First-principles data

Crystal & Space group & Case & Functional & Result \\
\hline
Cl$_2$FN$_3$Sr$_6$ & P$\bar{3}$m1, #164 & - & G0W0 from r2SCAN (with r2SCAN's spin-orbit coupling added) & calculated spin-orbit-corrected G0W0 minimum direct gap 3.28 eV; calculated G0W0+SOC direct–fundamental gap difference 0.12 eV \\
HfNb$_2$Re & Fm$\bar{3}$m, #225 & - & DFT-r2SCAN & bulk modulus 202 GPa \\
Mg$_4$Sb$_2$Te & I$\bar{4}$2d, #122 & - & QSGW with the vertex & QP energy gap at the vertex-corrected QSGW level 0.73 eV; minimum direct band gap from QSGW with vertex corrections 0.73 eV \\
NiSi$_2$Ti$_2$ & C2/m, #12 & - & DFT-r2SCAN & bulk modulus 171 GPa \\
CuTe$_2$Y & P2/m, #10 & - & r2SCAN+rVV10 & average electron effective mass 0.31 m_0 \\
Ga$_4$GeSb$_2$Se & I$\bar{4}$2m, #121 & start: r²SCAN & GW (G0W0 from r2SCAN) & calculated band gap 0.83 eV \\
Ba$_3$O$_9$Ru$_2$ & R$\bar{3}$m, #166 & - & DFT-r2SCAN & maximum atomic magnetic moment μ$_{max}$ 0.88 μ_B; magnetization 0.00 T; magnitude of the spin polarisation of the Fermi-level density of states 0.00 % \\
GaMn$_3$ & I4/mmm, #139 & - & DFT-r2SCAN & bulk modulus 76 GPa \\
(10$\bar{2}$) CoGe$_4$Ni$_3$ surface & P2$_1$/m, #11 & spin-unpolarized & RPBE & work function Φ 4.67 eV \\
(100) Ag$_3$Ca$_3$Zn$_8$ surface & Immm, #71 & - & r2SCAN+rVV10 & work function Φ 3.84 eV \\
O$_8$SnTi$_3$ & Cmmm, #65 & - & DFT-r2SCAN & bulk modulus 228 GPa \\
Ga$_4$Sb$_2$SnTe & I$\bar{4}$2m, #121 & V$_\text{Te}^{0}$ & r2SCAN+rVV10 & vacancy-induced change in total magnetic moment 0.00 μ_B \\